Within r2SCAN+rVV10, a 2-atom Al cluster on β-Si₃N₄(101̄0) with 4.5 NH₂ and 4.5 NH per nm² (lowest-lying isomer found, unreacted with the support) (remark: this method missed its lab check) is found to have a formation energy per atom relative to the bulk metal of 1.91 eV and a per-atom atomisation energy of the adsorbed cluster into gas-phase atoms, leaving the clean slab of 1.83 eV.
Co4 cluster adsorbed on clean IrO₂(110) (lowest-lying isomer found, unreacted with the support) was studied in RPBE (remark: the same calculation in r2SCAN+rVV10 missed its lab check; the thin slab distorts), where its formation energy per atom relative to the bulk metal equals 0.72 eV, its per-atom atomisation energy of the adsorbed cluster into gas-phase atoms, leaving the clean slab equals 3.63 eV and its reaction energy for dissociation into adsorbed fragments of 2 and 2 atoms equals 1.23 eV.
Re_6 cluster on 1L-MoSe₂ (lowest-lying isomer found, unreacted with the support) was studied in r2SCAN+rVV10 (remark: this method missed its lab check), where its formation energy per atom relative to the bulk metal equals 3.29 eV and its per-atom atomisation energy of the adsorbed cluster into gas-phase atoms, leaving the clean slab equals 4.67 eV.
the Al_n cluster (n = 4) adsorbed on a 1T-phase SnS₂ monolayer (lowest-lying isomer found, unreacted with the support) was studied in rev-vdW-DF2 (remark: the same calculation in r2SCAN+rVV10 missed its lab check; rests on an intact structure that is metastable against reacting with the surface; the flat form isn't level), where its formation energy per atom relative to the bulk metal equals 0.25 eV, its per-atom atomisation energy of the adsorbed cluster into gas-phase atoms, leaving the clean slab equals 3.09 eV and its reaction energy for dissociation into adsorbed fragments of 2 and 2 atoms equals 1.54 eV.
Within r2SCAN+rVV10, a 6-atom Pd cluster on bare TiC(100) (lowest form found, unreacted with the surface) (remark: this method missed its lab check; this method wrongly makes the bulk metal magnetic) is found to have a formation energy per atom relative to the bulk metal of 0.44 eV.
Within r2SCAN+rVV10, a 6-atom Ni cluster on bare wurtzite ZnO(10-10) (lowest form found, unreacted with the surface) (remark: this method missed its lab check) is found to have a formation energy per atom relative to the bulk metal of 1.40 eV, a per-atom atomisation energy of the adsorbed cluster into gas-phase atoms, leaving the clean slab of 3.44 eV and a reaction energy for dissociation into adsorbed fragments of 4 and 2 atoms of 1.44 eV.
the Ta_5 cluster on α-cristobalite SiO₂(101) (2.4 OSiMe3/nm², 2.4 OH/nm²) (lowest-lying isomer found, unreacted with the support) was studied in r2SCAN+rVV10 (remark: this method missed its lab check; may include a change of the surface itself; an atom lies within the surface; rests on an intact structure that is metastable against reacting with the surface), where its formation energy per atom relative to the bulk metal equals 3.38 eV, its per-atom atomisation energy of the adsorbed cluster into gas-phase atoms, leaving the clean slab equals 4.92 eV and its reaction energy for dissociation into adsorbed fragments of 3 and 2 atoms equals 6.44 eV.
Within RPBE, Pd6 cluster adsorbed on clean RuAl(110) (lowest-lying isomer found, unreacted with the support) (remark: the same calculation in r2SCAN+rVV10 missed its lab check; this method wrongly makes the bulk metal magnetic) is found to have a formation energy per atom relative to the bulk metal of -0.25 eV.
Au_5 on F-terminated TiN(111), F filling every site of the next N layer (lowest-lying isomer found, unreacted with the support) was studied in r2SCAN+rVV10 (remark: this method missed its lab check; a larger cell may hold a lower, longer shape; an idealized termination), where its formation energy per atom relative to the bulk metal equals 1.74 eV and its per-atom atomisation energy of the adsorbed cluster into gas-phase atoms, leaving the clean slab equals 2.08 eV.
Within r2SCAN+rVV10, a supported Pd_2 cluster on W(110) with a half-monolayer (2×1) adlayer of O in 3-fold hollows (lowest-lying isomer found, unreacted with the support) (remark: this method missed its lab check; this method wrongly makes the bulk metal magnetic) is found to have a formation energy per atom relative to the bulk metal of 0.15 eV.
an adsorbed Co 4-mer on clean rutile-type TiO₂(110) (lowest-lying isomer found, unreacted with the support) was studied in r2SCAN+rVV10 (remark: this method missed its lab check; depends on the slab's thickness; the reference is hcp Co, though this method puts fcc lower), where its formation energy per atom relative to the bulk metal equals 1.65 eV.
Within r2SCAN+rVV10, Co_5 on clean Si(100)-p(2×2) with buckled dimers (lowest-lying isomer found, unreacted with the support) (remark: this method missed its lab check; an atom lies within the surface; rests on an intact structure that is metastable against reacting with the surface; the reference is hcp Co, though this method puts fcc lower) is found to have a formation energy per atom relative to the bulk metal of 0.59 eV.
Within GGA-PBEsol, Nb_5 cluster on 1L-MoTe₂ (lowest-lying isomer found, unreacted with the support) (remark: the same calculation in r2SCAN+rVV10 missed its lab check) is found to have a formation energy per atom relative to the bulk metal of 2.52 eV.
Rh_3 on θ-TaN(0001) terminated by 1 ML NH at the next N sites (lowest-lying isomer found, unreacted with the support) was studied in GGA-PBEsol (remark: the same calculation in r2SCAN+rVV10 missed its lab check; an idealized termination), where its formation energy per atom relative to the bulk metal equals 2.25 eV and its per-atom atomisation energy of the adsorbed cluster into gas-phase atoms, leaving the clean slab equals 4.43 eV.